Task: estimate the r2SCAN result for LiReO4 (F-43m).
Answer: calculated band gap 5.0 eV

Task: estimate the r2SCAN result for hexagonal W2Mo2Mn3 (P6/mmm).
Answer: calculated density 12.10 g cm⁻³, energy above the convex hull of competing phases 112 meV per atom, cohesive energy of the solid 5.16 eV/atom and density of states at the Fermi energy 0.52 per eV per atom

Q: What does r2SCAN give for orthorhombic Ca3Ti3Cu4 (Imma)?
A: The heat of formation is -0.1 eV/atom.

Q: What does r2SCAN+U+rVV10 give for monoclinic BiV3O6 (P2_1/c)?
A: The calculated density is 6.73 g cm⁻³ and the energy above the convex hull of competing phases is 26 meV per atom.